Calculated properties

PBE+D3(BJ) gives MoReS3Se (Pm) (+3% biaxial strain in the (001) plane) a D(E) averaged from about 0.4 eV below to about 0.4 eV above EF of 0.456 states/eV per atom, a strain-induced change in total energy of 15.00 meV per atom and an average in-plane stress (tensile positive) of 4.264 GPa.
DFT-PBEsol gives monoclinic PtPdNi2Si4 (Pm, No. 6) (+2% biaxial strain parallel to (010)) an average volume per atom of 13.5 Å3/atom.